Calculated properties

MgZnO₂ (space group 26, Pmc2₁) with an Nb concentration of 6.6×10²⁰ cm⁻³ on Mg sites (3.12% of them), ordered alloy, neutral dopants in a periodic supercell, undoped r2SCAN lattice parameters, without SOC | r²SCAN (remark: the same calculation in HSE06 missed its lab check) | Fermi energy measured from the top of the valence band 3.377 eV | optical band gap widening 0.724 eV | electron conductivity effective mass 0.443 m_0 | unscreened free-carrier plasma energy 1.44 eV
anatase TiO₂ (I41/amd) with F/(F+O) = 0.781% (4.6×10²⁰ cm⁻³), non-SOC calculation, ordered array of neutral impurities, host at its undoped r2SCAN lattice constants | r²SCAN (remark: the same calculation in HSE06 missed its lab check) | Fermi energy measured from the top of the valence band 2.795 eV | electron conductivity effective mass 0.791 m_0 | unscreened free-carrier plasma energy 0.893 eV
Zn₂SnO₄ (P₄₁₂₂) doped with 1.5×10^21 cm^-3 Si on Zn sites (6.25% substitution), neutral impurity under periodic boundary conditions, site surrounded by 4 O, site-symmetry group 2, cell held at the undoped r2SCAN lattice, without spin-orbit coupling | TASK on r2SCAN geometries (remark: the same calculation in HSE06 missed its lab check; another form is close in energy, and other methods may prefer it) | Fermi energy measured from the top of the valence band 4.450 eV | optical band gap widening 1.557 eV | electron conductivity effective mass 0.645 m_0 | unscreened free-carrier plasma energy 2.57 eV
cubic SrTiO3 (Pm-3m) with H on 4.17% of the O sites (2.1×10²¹ cm⁻³), periodic array of neutral dopants, at the undoped r2SCAN lattice, no spin-orbit coupling | LAK on r2SCAN geometries (remark: the same calculation in HSE06 missed its lab check) | Fermi energy measured from the top of the valence band 2.925 eV | electron conductivity effective mass 1.02 m_0 | unscreened free-carrier plasma energy 1.69 eV
wurtzite CdSe (P63mc) with an In-for-Cd substitution level of 2.78%, 4.9×10²⁰ per cm³, ordered doping with neutral centers, lattice parameters constrained to undoped r2SCAN+rVV10 values, excluding spin-orbit coupling | LAK on r2SCAN geometries (remark: the same calculation in HSE06 missed its lab check) | Fermi energy measured from the top of the valence band 2.368 eV | optical band gap widening 1.043 eV | electron conductivity effective mass 0.359 m_0 | unscreened free-carrier plasma energy 1.37 eV
MgZnO2 (Pmc21) with Nb on 6.25% of the Mg sites (1.3×10²¹ cm⁻³), ordered alloy, periodic array of neutral dopants, at the undoped r2SCAN lattice, no spin-orbit coupling | HSE06 on r2SCAN geometries (remark: this method missed its lab check) | Fermi energy measured from the top of the valence band 4.821 eV | optical band gap widening 0.986 eV | electron conductivity effective mass 0.482 m_0 | unscreened free-carrier plasma energy 1.95 eV
S-doped GaAlAs₂ (P-4m2, 3.12% of As sites substituted, 6.8×10²⁰ cm⁻³), ordered alloy, neutral dopants in a periodic supercell, undoped r2SCAN lattice parameters, without SOC | r²SCAN (remark: the same calculation in HSE06 missed its lab check; the sampled k-points may miss some valleys) | Fermi energy measured from the top of the valence band 1.891 eV | optical band gap widening 0.377 eV | electron conductivity effective mass 0.338 m_0 | unscreened free-carrier plasma energy 1.67 eV
bulk BAs (F-43m) in which Se substitutes for 3.12% of the As (N_Se = 1.1×10²¹ cm⁻³), non-SOC calculation, ordered array of neutral impurities, host at its undoped r2SCAN lattice constants | LAK on r2SCAN geometries (remark: the same calculation in HSE06 missed its lab check) | Fermi energy measured from the top of the valence band 1.958 eV | electron conductivity effective mass 0.403 m_0 | unscreened free-carrier plasma energy 1.98 eV
As-doped ZnO (P63mc, 6.25% of Zn sites substituted, 2.6×10²¹ cm⁻³), neutral-dopant supercell, cell held at the pristine r2SCAN lattice, mirror-only site symmetry, spin-orbit coupling omitted | TASK on r2SCAN geometries (remark: the same calculation in HSE06 missed its lab check; the Fermi level is uncertain) | Fermi energy measured from the top of the valence band 3.612 eV | optical band gap widening 1.781 eV
heavily doped BP (F-43m) with 1.56% substitution of B by Ge ([Ge] = 6.7×10²⁰ cm⁻³), non-SOC calculation, ordered array of neutral impurities, host at its undoped r2SCAN lattice constants | TASK on r2SCAN geometries (remark: the same calculation in HSE06 missed its lab check) | Fermi energy measured from the top of the valence band 1.601 eV | electron conductivity effective mass 0.350 m_0 | unscreened free-carrier plasma energy 1.62 eV
MgZnO₂ (Pmc21) with Hf replacing 6.25% of the Mg atoms, i.e. 1.3×10²¹ Hf atoms per cm³, ordered alloy, neutral dopants in a periodic supercell, undoped r2SCAN lattice parameters, without SOC | TASK on r2SCAN geometries (remark: the same calculation in HSE06 missed its lab check) | Fermi energy measured from the top of the valence band 5.022 eV | optical band gap widening 1.267 eV | electron conductivity effective mass 0.598 m_0 | unscreened free-carrier plasma energy 2.47 eV
In2O3 (Ia-3) with Br on 1.04% of the O sites (4.8×10²⁰ cm⁻³), periodic array of neutral dopants, at the undoped r2SCAN lattice, no spin-orbit coupling | r²SCAN (remark: the same calculation in HSE06 missed its lab check) | Fermi energy measured from the top of the valence band 2.495 eV | optical band gap widening 0.857 eV | electron conductivity effective mass 0.330 m_0 | unscreened free-carrier plasma energy 1.41 eV
Zn₂SnO₄ (P₄₁₂₂) doped with 3.1×10^21 cm^-3 In on Zn sites (12.5% substitution), neutral impurity under periodic boundary conditions, site surrounded by 4 O, site-symmetry group 2, cell held at the undoped r2SCAN lattice, without spin-orbit coupling | HSE06 on r2SCAN geometries (remark: this method missed its lab check; another form is close in energy, and other methods may prefer it; the Fermi level is uncertain) | Fermi energy measured from the top of the valence band 4.706 eV | optical band gap widening 1.480 eV
α-Ga2O3 (R-3c) with Ce on 1.56% of the Ga sites (6.5×10²⁰ cm⁻³), periodic array of neutral dopants, at the undoped r2SCAN lattice, no spin-orbit coupling | LAK on r2SCAN geometries (remark: the same calculation in HSE06 missed its lab check; dopant states pin the Fermi level, so the carrier count is an estimate) | Fermi energy measured from the top of the valence band 4.170 eV
rhombohedral (R3m) InGaZnO₄ in which 6.25% of the Zn is replaced by W ([W] = 7.7×10²⁰ cm⁻³), layered host with Ga and Zn in separate planes, neutral periodic dopants, undoped r2SCAN lattice kept, Wyckoff site symmetry 3m, no SOC | r²SCAN (remark: the same calculation in HSE06 missed its lab check) | Fermi energy measured from the top of the valence band 3.181 eV | optical band gap widening 1.458 eV | electron conductivity effective mass 0.501 m_0 | unscreened free-carrier plasma energy 2.05 eV
MgZnO₂ (space group 26, Pmc2₁) with an Al concentration of 6.6×10²⁰ cm⁻³ on Mg sites (3.12% of them), ordered alloy, neutral dopants in a periodic supercell, undoped r2SCAN lattice parameters, without SOC | r²SCAN (remark: the same calculation in HSE06 missed its lab check) | Fermi energy measured from the top of the valence band 3.363 eV | optical band gap widening 0.712 eV | electron conductivity effective mass 0.440 m_0 | unscreened free-carrier plasma energy 1.44 eV
ZnS in the cubic F-43m structure with 3.12% of the S atoms replaced by Br (8.0×10²⁰ cm⁻³), non-SOC calculation, ordered array of neutral impurities, host at its undoped r2SCAN lattice constants | HSE06 on r2SCAN geometries (remark: this method missed its lab check; the Fermi level is uncertain; the sampled k-points may miss some valleys) | Fermi energy measured from the top of the valence band 4.317 eV | optical band gap widening 1.061 eV
cubic SrTiO₃ (Pm-3m) doped with Nb on 12.5% of the Ti sites (2.1×10²¹ cm⁻³), non-SOC calculation, ordered array of neutral impurities, host at its undoped r2SCAN lattice constants | TASK on r2SCAN geometries (remark: the same calculation in HSE06 missed its lab check; forms that distort the whole host were lower) | Fermi energy measured from the top of the valence band 3.127 eV | electron conductivity effective mass 0.759 m_0 | unscreened free-carrier plasma energy 1.95 eV
rhombohedral (R3m) InGaZnO₄ in which 1% of the O is replaced by H ([H] = 4.9×10²⁰ cm⁻³), Ga and Zn in different layers, q = 0 dopant with periodic images, nearest neighbors 1 Ga and 3 Zn, r2SCAN lattice of the undoped host, no SOC | LAK on r2SCAN geometries (remark: the same calculation in HSE06 missed its lab check) | Fermi energy measured from the top of the valence band 2.766 eV | optical band gap widening 0.790 eV | electron conductivity effective mass 0.385 m_0 | unscreened free-carrier plasma energy 1.33 eV
bulk ZnSe (F-43m) in which Al substitutes for 6.25% of the Zn (N_Al = 1.4×10²¹ cm⁻³), non-SOC calculation, ordered array of neutral impurities, host at its undoped r2SCAN lattice constants | r²SCAN (remark: the same calculation in HSE06 missed its lab check; the sampled k-points may miss some valleys) | Fermi energy measured from the top of the valence band 3.192 eV | optical band gap widening 1.468 eV | electron conductivity effective mass 0.412 m_0 | unscreened free-carrier plasma energy 2.14 eV
Zn₂SnO₄ (P₄₁₂₂) doped with 3.1×10^21 cm^-3 Sb on Sn sites (25% substitution), non-SOC calculation, ordered array of neutral impurities, host at its undoped r2SCAN lattice constants | r²SCAN (remark: the same calculation in HSE06 missed its lab check) | Fermi energy measured from the top of the valence band 3.553 eV | optical band gap widening 1.547 eV | electron conductivity effective mass 0.636 m_0 | unscreened free-carrier plasma energy 2.59 eV
Al-substituted Zn₂SnO₄ (P₄₁₂₂) (3.12% Zn-site substitution, [Al] = 7.7×10²⁰ cm⁻³), periodic neutral impurity centers, 6 O in the first coordination shell, pristine r2SCAN lattice vectors, non-SOC calculation | LAK on r2SCAN geometries (remark: the same calculation in HSE06 missed its lab check) | Fermi energy measured from the top of the valence band 3.176 eV | optical band gap widening 0.906 eV | electron conductivity effective mass 0.403 m_0 | unscreened free-carrier plasma energy 1.63 eV
MgZnO2 (Pmc21) with Sb on 3.12% of the Zn sites (6.6×10²⁰ cm⁻³), ordered alloy, periodic array of neutral dopants, at the undoped r2SCAN lattice, site symmetry m, no spin-orbit coupling | TASK on r2SCAN geometries (remark: the same calculation in HSE06 missed its lab check; another form is close in energy, and other methods may prefer it) | Fermi energy measured from the top of the valence band 4.463 eV | optical band gap widening 0.691 eV | electron conductivity effective mass 0.551 m_0 | unscreened free-carrier plasma energy 1.29 eV
MgZnO2 (Pmc21) with Ga on 3.12% of the Mg sites (6.6×10²⁰ cm⁻³), ordered alloy, periodic array of neutral dopants, at the undoped r2SCAN lattice, no spin-orbit coupling | TASK on r2SCAN geometries (remark: the same calculation in HSE06 missed its lab check) | Fermi energy measured from the top of the valence band 4.314 eV | optical band gap widening 0.541 eV | electron conductivity effective mass 0.462 m_0 | unscreened free-carrier plasma energy 1.41 eV